DFT results

crystal  system  theory  remark  initial-state In 1s binding-energy shift (relative to its element's mean in the defect-free film) [eV]
low-density amorphous structure of InGaZnO4 at 5.24 grams per cubic centimetre  In atom (neighbours O at 2.08, 2.08, 2.15, 2.21 and 2.31 Å; nearest metal In at 3.00 Å), defect-free, melt-quenched sample 6  r2SCAN  not checked against measurements; a learned potential made the glass  0.13